{"formula": "SrLaInO4", "sg": "C2/m, no. 12", "xc": "r2SCAN meta-GGA", "volume [Å³/atom]": 15}